{"formula": "cubic Al2Au", "sg": "Fm-3m", "case": "interstitial Br diffusion", "xc": "RPBE on rescaled r2SCAN geometries", "remark": "not checked against measurements; the lowest interstitial has a host atom off its site, which may take a high barrier to reach; in the undisturbed crystal it would dissolve less, bind to vacancies much more strongly and perhaps move faster; the barrier differs much at the rougher settings that chose the path; reaching this path from the most stable site may cost more", "migration barrier for diffusion in three dimensions (without zero-point energy) [eV]": 0.53, "migration barrier for diffusion in three dimensions (with zero-point energy from r2SCAN) [eV]": 0.53}
{"formula": "tetragonal MoSi2", "sg": "I4/mmm", "case": "interstitial H diffusion", "xc": "r2SCAN meta-GGA", "remark": "not checked against measurements", "migration barrier for diffusion in three dimensions (without zero-point energy) [eV]": 0.77, "migration barrier for diffusion in three dimensions (with zero-point energy) [eV]": 0.73}
{"formula": "cubic AlCo", "sg": "Pm-3m", "case": "interstitial Ar diffusion", "xc": "r2SCAN+rVV10 on rescaled r2SCAN geometries", "remark": "not checked against measurements; run without spin, though r2SCAN would give the crystal moments; the small cell strains the interstitial, raising its energy; the small cell strains the saddle, raising its energy", "migration barrier for diffusion in three dimensions (without zero-point energy) [eV]": 0.27, "migration barrier for diffusion in three dimensions (with zero-point energy from r2SCAN) [eV]": 0.25}
{"formula": "hexagonal N6Ta5", "sg": "P63/mcm", "case": "interstitial O diffusion", "xc": "r2SCAN meta-GGA", "remark": "not checked against measurements; the real crystal is probably full of vacancies, unlike this ideal one; a lower path may have been missed", "migration barrier for diffusion in three dimensions (without zero-point energy) [eV]": 2.41, "migration barrier for diffusion in three dimensions (with zero-point energy) [eV]": 2.40}
{"formula": "cubic AlNi3", "sg": "Pm-3m", "case": "interstitial Br diffusion, the diffusing bromine pushes a host nickel atom off its site and takes its place along the way", "xc": "r2SCAN meta-GGA", "remark": "not checked against measurements; run without spin, though r2SCAN would give the crystal moments; the small cell strains the interstitial, raising its energy; the small cell strains the saddle, raising its energy", "migration barrier for diffusion in three dimensions (without zero-point energy) [eV]": 0.76, "migration barrier for diffusion in three dimensions (with zero-point energy) [eV]": 0.75}
{"formula": "cubic RuSi", "sg": "Pm-3m", "case": "interstitial I diffusion, resting state: I_Si + kicked-out Si", "xc": "r2SCAN meta-GGA", "remark": "not checked against measurements; the small cell strains the interstitial, raising its energy; the small cell strains the saddle, raising its energy", "migration barrier for diffusion in three dimensions (without zero-point energy) [eV]": 1.80, "migration barrier for diffusion in three dimensions (with zero-point energy) [eV]": 1.80}
{"formula": "cubic AlIr", "sg": "Pm-3m", "case": "interstitial He diffusion", "xc": "r2SCAN meta-GGA", "remark": "not checked against measurements; the real crystal is probably full of vacancies, unlike this ideal one", "migration barrier for diffusion in three dimensions (without zero-point energy) [eV]": 0.94, "migration barrier for diffusion in three dimensions (with zero-point energy) [eV]": 0.88}
{"formula": "cubic Ta", "sg": "Im-3m", "case": "interstitial P diffusion", "xc": "RPBE on rescaled r2SCAN geometries", "remark": "not checked against measurements", "migration barrier for diffusion in three dimensions (without zero-point energy) [eV]": 0.91, "migration barrier for diffusion in three dimensions (with zero-point energy from r2SCAN) [eV]": 0.88}